[DFT-r2SCAN] tetragonal P2 Sn1 Zn1 (P-4m2, tetragonal): calculated smallest direct gap = 0.938 eV [experiment: P2 Sn1 Zn1 (chalcopyrite, I-42d): band gap = 1.45 eV (300 K, direct, undoped)]
[DFT-r2SCAN] monoclinic Hg5 Se2 Te4 Zn1 (Cm, monoclinic), at 2 GPa: mean atomic volume = 30.9 Å3/atom
[DFT-r2SCAN] rhombohedral Au1 Ni5 Sn6 (R-3, rhombohedral), at 8 GPa: calculated bandgap energy = 0.00 eV
[GAM] Hf4W (I4/m): heat of formation = 0.16 eV per atom
[DFT-PBEsol] Rb2MgCdAs2 (P-4m2): min. optical phonon freq. at Γ (imag. as negative) = 68.70 1/cm, average lattice thermal conductivity at room temperature = 2.362 W/(m·K), in-plane (⊥ c) lattice thermal conductivity at room temperature = 3.044 W/(m·K), c-axis lattice thermal conductivity at room temperature = 0.999 W/(m·K), direction-averaged lattice contribution to the thermal conductivity at room temperature with every element isotopically pure = 2.379 W/(m·K)
[DFT-PBEsol] monoclinic Ag6 Cu1 In4 Ni1 (Cm, monoclinic): max. Γ phonon freq. (computed cell) = 182.2 1/cm, mixing enthalpy with respect to Amm2 Ag3CuIn2 and Amm2 Ag3NiIn2 = 1.331 meV per atom
[MACE-MPA-0 (machine-learned potential)] orthorhombic Ga2 O5 Si1 (Cmcm, orthorhombic): heat of formation = -2.25 eV per atom
[DFT-HSE06] tetragonal Cu1 La1 Si3 (I4mm, tetragonal): mean atomic volume = 17.8 Å3/atom
[OFR2] TiInSb (P4/nmm): electronic DOS in a window of about ±0.2 eV centered on the Fermi energy = 0.852 states/eV per atom
[r2SCAN+rVV10] monoclinic Pt1 S2 Se2 Zr1 (C2/m, monoclinic): density ρ = 6.152 g/cm3, avg. NN distance rNN = 2.497 Å, lattice parameter along the a axis = 13.71 Å, cell length b = 3.655 Å, c = 6.052 Å, interaxial angle β in the conventional cell = 115.2 deg
[PET-OMat-S (machine-learned potential)] orthorhombic Ga1 Y1 Zn2 (Amm2, orthorhombic): bulk modulus K = 72 GPa
[TM] trigonal Ca3 Sb2 (P-3m1, trigonal): mean atomic volume = 32.2 Å3/atom
[r2SCAN+D3(BJ)] monoclinic Hg1 S1 Se1 Zn1 (Cc, monoclinic): hole eff. mass (directional harmonic avg.) = 0.183 m₀, mixing enthalpy with respect to I-42d Hg2SSe and I-42d Zn2SSe = 4.836 meV per atom
[SevenNet-0 (machine-learned potential)] tetragonal Au1 Pd1 Pt1 Ti1 (I-4m2, tetragonal) (remark: without LO-TO splitting): highest phonon wavenumber at q = 0 (without LO–TO splitting) = 157 1/cm
[r2SCAN+D3(BJ)] hexagonal As1 La1 Sb1 (P-6m2, hexagonal): heat of formation = -0.84 eV per atom
[DFT-PBEsol] hexagonal B1 C1 Na1 (P6_3/mmc, hexagonal): median optical excitation energy = 3.130 eV
[HISS] orthorhombic Al2 As1 Ga2 P2 Sb1 (Pmm2, orthorhombic) (remark: without LO-TO splitting): highest phonon wavenumber at q = 0 (without LO–TO splitting) = 428 1/cm
[PET-OMAD-S (machine-learned potential)] rhombohedral Al2 B1 Ga2 Sb5 (R3m, rhombohedral): Hill shear modulus = 28.41 GPa, Young's modulus (Voigt–Reuss–Hill average) = 72.73 GPa, stiffness matrix element C11 = 93.85 GPa, stiffness matrix element C12 = 34.41 GPa, stiffness matrix element C13 = 31.49 GPa, stiffness matrix element C33 = 115.3 GPa
[DFT-r2SCAN] orthorhombic In1 N3 Sc2 (Immm, orthorhombic), +0.8% biaxial strain in the (010) plane: min. optical phonon freq. at Γ (imag. as negative) = 134.5 1/cm, average lattice thermal conductivity at room temperature = 14.38 W/(m·K), direction-averaged lattice contribution to the thermal conductivity at room temperature with every element isotopically pure = 14.39 W/(m·K)
[HSE12s] tetragonal Mg1 N4 Sn1 Y2 (I-42m, tetragonal): min. optical phonon freq. at Γ (imag. as negative) = 172.5 1/cm
[DFT-HSE06] TiMoSi3C5 (P3m1), +2% biaxial strain in the (0001) plane: electronic DOS in a window of about ±0.2 eV centered on the Fermi energy = 0.205 states/eV per atom
[DFT (LDA)] rhombohedral Ba1 Ga1 Pd2 (R-3m, rhombohedral): heat of formation = -0.67 eV per atom
[DFT-r2SCAN] orthorhombic B2 C2 Cd1 (Pnnm, orthorhombic): density ρ = 4.831 g/cm3, avg. NN distance rNN = 1.772 Å, lattice parameter along the a axis = 4.669 Å, cell length b = 8.391 Å, c = 2.773 Å, avg. distance from Cd to its 12 NNs = 2.624 Å
[HSE06+D3] rhombohedral N2 O2 Pt1 (R-3m, rhombohedral): calculated smallest direct gap = 4.013 eV